Simulation summary

optB88-vdW gives MgZnHF3 (Cmcm) a volume of 11.0 Å³ per atom.
PBE predicts that an ultrathin sheet of SnPtS4 has an electron affinity of 4.97 eV.
SevenNet-l3i5 (machine-learned potential) predicts that trigonal HfTaC (P3m1, #156) (remark: doubtful: the cell is unstable against strain in DFT) has a shear modulus (Hill average) of 79.12 GPa, a Young's modulus (Hill average) of 209.5 GPa, an elastic constant C11 of 322.9 GPa, an elastic constant C12 of 129.2 GPa, an elastic constant C13 of 139.9 GPa and an elastic constant C33 of 319.6 GPa.
PBE+U gives trigonal Mg2V2Nb2O9 (P-3c1, #165) a formation energy of -2.86 eV per atom.